Simulation summary

Fe2Co2Al7 (C2/m), (010) surface, 3.7 Å film
functional: PBEsol
mean nearest-neighbor separation: 2.322 Å
slab thickness between the outermost nuclei: 2.764 Å
minimum nearest-neighbour distance: 2.229 Å

MnAuZn2 (I-4m2), (100) surface, 8.0 Å film
functional: r2SCAN
mean nearest-neighbor separation: 2.688 Å
slab thickness between the outermost nuclei: 6.282 Å
minimum nearest-neighbour distance: 2.660 Å

monoclinic Ca2Sr5 (C2/m), (001)-oriented surface, 9.1 Å film
functional: r2SCAN
mean nearest-neighbor separation: 4.099 Å
slab thickness between the outermost nuclei: 8.035 Å
minimum nearest-neighbour distance: 4.063 Å

SrGaAlSe4 (P4/nbm), (101) surface, 12.0 Å film
functional: HSE06
mean nearest-neighbor separation: 2.465 Å
slab thickness between the outermost nuclei: 11.49 Å
minimum nearest-neighbour distance: 2.233 Å

trigonal BiLa3S2 (P-3m1), (11-20)-oriented surface, 4.3 Å film
functional: r2SCAN
mean nearest-neighbor separation: 2.831 Å
slab thickness between the outermost nuclei: 3.236 Å
minimum nearest-neighbour distance: 2.742 Å

Y6Al2C (Fm-3m), (111) surface, 16.6 Å film
functional: r2SCAN
mean nearest-neighbor separation: 2.609 Å
slab thickness between the outermost nuclei: 14.15 Å
minimum nearest-neighbour distance: 2.366 Å

orthorhombic ZnTe (Pmmn), (001)-oriented surface, 8.6 Å film
functional: r2SCAN
mean nearest-neighbor separation: 2.563 Å
slab thickness between the outermost nuclei: 9.286 Å
minimum nearest-neighbour distance: 2.501 Å

tetragonal In2CuAu6 (P42/mnm), (001)-oriented surface, 6.0 Å film
functional: r2SCAN
mean nearest-neighbor separation: 2.780 Å
slab thickness between the outermost nuclei: 4.683 Å
minimum nearest-neighbour distance: 2.622 Å

rhombohedral OsKF6 (R-3), (11-20)-oriented surface, 7.5 Å film
functional: r2SCAN
mean nearest-neighbor separation: 2.005 Å
slab thickness between the outermost nuclei: 6.797 Å
minimum nearest-neighbour distance: 1.883 Å

Sc6CN2, (100) film, about 14 Å thick (on the ordered crystal's own axes), with Ga for the outermost Sc
functional: PBEsol
mean nearest-neighbor separation: 2.104 Å
vertical height h between the lowest and highest atoms: 11.47 Å
substituent–host nearest-neighbor distance in the film: 1.949 Å

tetragonal SnGa5Ti4 (P4/m), (110)-oriented surface, 13.4 Å film
functional: r2SCAN
mean nearest-neighbor separation: 2.672 Å
slab thickness between the outermost nuclei: 12.30 Å
minimum nearest-neighbour distance: 2.620 Å

V2CuGa (P21/m), (010) surface, 6.2 Å film
functional: r2SCAN
mean nearest-neighbor separation: 2.464 Å
slab thickness between the outermost nuclei: 4.765 Å
minimum nearest-neighbour distance: 2.438 Å

ZrIrCu (Cmcm), (100) surface, 4.2 Å film
functional: r2SCAN
mean nearest-neighbor separation: 2.553 Å
slab thickness between the outermost nuclei: 1.971 Å
minimum nearest-neighbour distance: 2.547 Å

monoclinic Bi3AsTe3 (P21/m), (010)-oriented surface, 6.5 Å film
functional: PBEsol
mean nearest-neighbor separation: 2.830 Å
slab thickness between the outermost nuclei: 6.558 Å
minimum nearest-neighbour distance: 2.709 Å

hexagonal Cd3SSeTe (P63mc), (10-10)-oriented surface, 7.5 Å film
functional: HSE06
mean nearest-neighbor separation: 2.586 Å
slab thickness between the outermost nuclei: 5.799 Å
minimum nearest-neighbour distance: 2.430 Å

HgPt, (110) film, about 8 Å thick, with Ag for the outermost Hg
functional: PBEsol
mean nearest-neighbor separation: 2.761 Å
vertical height h between the lowest and highest atoms: 6.333 Å
substituent–host nearest-neighbor distance in the film: 2.865 Å

tetragonal NbZrN (P4/nmm), (100)-oriented surface, 9.9 Å film
functional: r2SCAN
mean nearest-neighbor separation: 2.163 Å
slab thickness between the outermost nuclei: 8.441 Å
minimum nearest-neighbour distance: 2.010 Å

monoclinic Ir3Ba2O8 (C2/m), (110)-oriented surface, 5.6 Å film
functional: r2SCAN
mean nearest-neighbor separation: 2.023 Å
slab thickness between the outermost nuclei: 4.206 Å
minimum nearest-neighbour distance: 1.802 Å

wolframite-type MoFeO4, (110)-oriented surface, 7.1 Å film
functional: PBEsol
mean nearest-neighbor separation: 1.821 Å
slab thickness between the outermost nuclei: 6.016 Å
minimum nearest-neighbour distance: 1.738 Å

V3Zn2N (P4132), (001) surface, 6.5 Å film
functional: r2SCAN
mean nearest-neighbor separation: 2.083 Å
slab thickness between the outermost nuclei: 5.647 Å
minimum nearest-neighbour distance: 1.798 Å

KInSe (Cmcm), (110) surface, 11.8 Å film
functional: r2SCAN
mean nearest-neighbor separation: 2.818 Å
slab thickness between the outermost nuclei: 10.49 Å
minimum nearest-neighbour distance: 2.524 Å

tetragonal SnRhSr (P4/nmm), (100)-oriented surface, 9.0 Å film
functional: r2SCAN
mean nearest-neighbor separation: 2.749 Å
slab thickness between the outermost nuclei: 7.396 Å
minimum nearest-neighbour distance: 2.580 Å

orthorhombic Sr2OTe (Cmcm), (110)-oriented surface, 16.2 Å film
functional: HSE06
mean nearest-neighbor separation: 2.557 Å
slab thickness between the outermost nuclei: 15.46 Å
minimum nearest-neighbour distance: 2.221 Å

tetragonal MoHfO4 (I41/amd), (110)-oriented surface, 7.0 Å film
functional: HSE06
mean nearest-neighbor separation: 2.021 Å
slab thickness between the outermost nuclei: 5.412 Å
minimum nearest-neighbour distance: 1.982 Å

Au3AgZn4 (R-3m), (11-20) surface, 11.0 Å film
functional: r2SCAN
mean nearest-neighbor separation: 2.665 Å
slab thickness between the outermost nuclei: 9.119 Å
minimum nearest-neighbour distance: 2.625 Å

orthorhombic TiZr3O8 (Cmmm), (100)-oriented surface, 10.1 Å film
functional: HSE06
mean nearest-neighbor separation: 1.957 Å
slab thickness between the outermost nuclei: 9.335 Å
minimum nearest-neighbour distance: 1.821 Å

trigonal W2Nb (P-3m1), (10-10)-oriented surface, 7.8 Å film
functional: r2SCAN
mean nearest-neighbor separation: 2.648 Å
slab thickness between the outermost nuclei: 6.443 Å
minimum nearest-neighbour distance: 2.518 Å

YbB6 (Pm-3m), (110) surface, 8.7 Å film
functional: r2SCAN
mean nearest-neighbor separation: 1.834 Å
slab thickness between the outermost nuclei: 7.540 Å
minimum nearest-neighbour distance: 1.623 Å

trigonal Hf2CN4 (P-3m1), (10-11)-oriented surface, 5.7 Å film
functional: HSE06
mean nearest-neighbor separation: 1.701 Å
slab thickness between the outermost nuclei: 4.443 Å
minimum nearest-neighbour distance: 1.222 Å

tetragonal GaCoMn (I4mm), (110)-oriented surface, 8.3 Å film
functional: PBEsol
mean nearest-neighbor separation: 2.399 Å
slab thickness between the outermost nuclei: 6.737 Å
minimum nearest-neighbour distance: 2.310 Å

tetragonal W4Ti (I4/m), (110)-oriented surface, 5.0 Å film
functional: r2SCAN
mean nearest-neighbor separation: 2.554 Å
slab thickness between the outermost nuclei: 3.682 Å
minimum nearest-neighbour distance: 2.520 Å

rhombohedral GaV2C (R-3m), (11-20)-oriented surface, 5.8 Å film
functional: r2SCAN
mean nearest-neighbor separation: 2.128 Å
slab thickness between the outermost nuclei: 4.529 Å
minimum nearest-neighbour distance: 1.934 Å